r2SCAN+rVV10 gives perovskite CaTiO3:Ba,Zr (4 Ba_Ca + 4 Zr_Ti per 8 f.u.) (space group P1, single quasi-random configuration, relaxed stress-free cell) (remark: not checked against measurements) a ⟨Zr–X⟩ bond length of 2.083 Å, a length of the shortest bond to any zirconium atom of 2.004 Å, an ECN of Zr of 5.8, a largest Zr displacement magnitude u_max from ideal positions of 0.16 Å and a largest O displacement magnitude u_max from ideal positions of 0.60 Å.
r2SCAN+rVV10 predicts that Be-doped, O-deficient tetragonal ZrO2 (P42/nmc) with Be on 3.12% of cation sites and compensating vacancies on 1.56% of O sites (Zr31BeO63 SQS supercell, one configuration, matched to the polar phase's (111) plane at 0% biaxial strain, own lowest-energy orientation) has a mean interatomic distance from Zr to its bonded neighbors of 2.146 Å.